GeSiN2O (#8) by PBEsol (remark: doubtful) => smallest first-neighbour distance of germanium 1.769 Å
CdMn2Ti2Ge7 (#119) by PBE => lattice parameter a 3.765 Å, cell parameter along the c axis 28.07 Å
Sn2LaRbO6 (#123) by MACE-MPA-0 (machine-learned potential) => lowest optical phonon frequency at Γ (imaginary shown as negative) 35.77 cm-1
In4TeSe2S (P3m1) by PET-MAD-S 1.6+D3(BJ) (machine-learned potential) => second-order elastic constant C44 10.70 GPa
Pt3P (I-4) by PBE => volume per atom 15.6 Å3/atom
AuInSe (#123) by optB86b-vdW (remark: doubtful: it includes the strain energy of another functional's geometry) => ΔEf 0.16 eV per atom
PtCo3RuSi10 (#8), at 12 GPa by PBEsol => volume per atom 12.7 Å3/atom
ordered Ta0.5Nb0.5MoSe4, free-standing 2D crystal, uniaxially strained in-plane by +1.5%, normal to a shortest lattice vector, remaining dimensions unchanged by SevenNet-l3i5 (machine-learned potential) => strain energy Es 1.858 meV atom⁻¹, in-plane uniaxial stress (+ tensile, − compressive) 1.171 N/m
Al2PAs (P-4m2) by r2SCAN+D3(BJ) (remark: doubtful: it includes the strain energy of another functional's geometry) => relative energy E_rel (reference: Cm structure) -0.30 meV atom⁻¹
Ga6TeS2Se3 (#150), biaxial ε∥ = -3.6%, (0001) plane by PBE+D3(BJ) (remark: doubtful) => strain energy Es 24.91 meV atom⁻¹
Al4GaInN6 (#8), under uniaxial strain of -1.5% in the [010] direction by PBEsol => longest N–neighbour distance in the first coordination sphere 2.109 Å, mean ε_trans 0.381 %
V3GeSe8, free-standing 2D crystal by LDA => largest on-site spin moment 0.003 Bohr magnetons